delta′-LiAl3: theory against experiment

Lattice constant a. Calculations give 4.026 Å with PBE, 4.02 Å with rev-vdW-DF2, 3.964 Å with LDA, 4.056 Å with RPBE, 3.985 Å with LAK, 3.996 Å with r²SCAN+rVV10, 3.986 Å with r²SCAN+D4, 4.016 Å with HSE06, 4.001 Å with PBEsol, 3.995 Å with AM05, 3.963 Å with PBE+D3, 4 Å with r2SCAN, 4 Å with r²SCAN0 and 3.989 Å with MS2. In the lab it is 4.01 Å (δ' (L1_2), precipitate in Al-Li alloys).